HSEsol predicts that tetragonal Pt9AuSn2 (#123) (+3% isotropic strain within the (001) plane) (remark: doubtful) has a ΔE vs. the undeformed cell of 11.84 meV atom⁻¹. DFT (PBEsol) gives monoclinic ordered Mn8Sn0.5Ge0.5 (#12) (uniaxial strain ∥ [010]: +1.2%) a ΔE vs. the undeformed cell of 1.269 meV atom⁻¹ and a uniaxial stress (+ tensile, − compressive) of 3.071 GPa. rigid-ion Morse (force field) predicts that post-perovskite Fe2O3 (-2.4% isotropic strain within the (010) plane) has a ΔE vs. the undeformed cell of 15.89 meV atom⁻¹ and an average in-plane stress (tensile positive) of -12.29 GPa. DFT (PBEsol) gives Co9Cu5 (Amm2) (+2.4% biaxial strain in the (001) plane) (remark: doubtful) a ΔE vs. the undeformed cell of 13.29 meV atom⁻¹. PET-MAD-S 1.6 (machine-learned potential) predicts that orthorhombic MoNiAg2Al6 (#38) (-3% strain along [100], no Poisson relaxation) has a ΔE vs. the undeformed cell of 10.11 meV atom⁻¹ and a uniaxial stress (+ tensile, − compressive) of -7.317 GPa. DFT-LDA predicts that Ti3InN (Pm-3m) (-0.8% uniaxial strain along [001]) has a ΔE vs. the undeformed cell of -0.123 meV atom⁻¹ and a uniaxial stress (+ tensile, − compressive) of -0.246 GPa. GFN1-xTB (tight binding) gives tetragonal Pd7In (#139) (uniaxial strain ∥ [001]: -3%) a ΔE vs. the undeformed cell of 3.010 meV atom⁻¹ and a uniaxial stress (+ tensile, − compressive) of -1.489 GPa. PET-MAD-S 1.6 (machine-learned potential) predicts that an isolated sheet of Sn2GeSe6 (biaxial strain ε∥ = +0.5%) has a ΔE vs. the undeformed cell of 0.577 meV atom⁻¹ and an average in-plane stress (tensile positive) of 0.444 N/m.